Ba<sub>3</sub>Sr<sub>2</sub>Nb<sub>4</sub>O<sub>15</sub> [P3m1, no. 156] / HSE06 / E<sub>f</sub> -3.07 eV per atom
Lu<sub>2</sub>Pb<sub>2</sub>O<sub>7</sub> [Fd-3m, no. 227] / PBEsol / E<sub>f</sub> -2.14 eV per atom
HgTa<sub>2</sub>O<sub>6</sub> [P4<sub>2</sub>/mnm, no. 136] / BEEF-vdW / bulk modulus K 171 GPa
CuAu-ordered copper indium sulfide [P-4m2, no. 115], (001) plane strained biaxially by -0.8% / r2SCAN / threshold energy for strong absorption (10 per micrometer) 1.964 eV / optical reflectance for 589 nm light 26.29 % / index of refraction at 589 nm 2.960 / imaginary refractive index (589 nm) 0.617 / index of refraction at 193 nm 2.197 / imaginary refractive index (193 nm) 2.058; vs observed: unstrained CuInS2 (chalcopyrite, I-42d): refractive index = 2.6
CaCu<sub>2</sub>GeS<sub>4</sub> [I-42m, no. 121] / PBEsol / threshold energy for strong absorption (10 per micrometer) 1.935 eV / optical reflectance for 589 nm light 33.43 % / index of refraction at 589 nm 3.491 / index of refraction at 193 nm 2.374 / imaginary refractive index (193 nm) 1.581
AgTlO<sub>2</sub> [R-3m, no. 166], +3.6% (11-20) biaxial strain, out-of-plane dimension fixed / PBEsol / near-Fermi-level density of states (DOS, window half-width ≈ 0.2 eV) 0.276 states/eV per atom / avg. Fermi velocity v<sub>F</sub> 2.269 10⁵ m/s / energy relative to the unstrained structure 31.09 meV per atom / average in-plane stress (tensile positive) 8.113 GPa
CdZnTe2 [Pmn21] / DD-RSH-CAM / calculated E<sub>gap</sub> 1.83 eV
YPdMn [Pmma, no. 51] / OFR2 (remark: not the ground state; doubtful) / near-Fermi-level density of states (DOS, window half-width ≈ 0.2 eV) 0.709 states/eV per atom
MgZrCo<sub>2</sub> [Fm-3m, no. 225] / HSE06 / volume per atom 14.2 A^3/atom
Ba<sub>2</sub>ScBiPb<sub>2</sub>O<sub>9</sub> [Cmmm, no. 65] / PBEsol / volume per atom 14.8 A^3/atom
Zr2IrNi3Si4 [P-4m2] / r2SCAN / near-Fermi-level density of states (DOS, window half-width ≈ 0.2 eV) 0.351 states/eV per atom
V5CoSi2 [P-4m2] / HISS+SOC / near-Fermi-level density of states (DOS, window half-width ≈ 0.2 eV) 0.464 states/eV per atom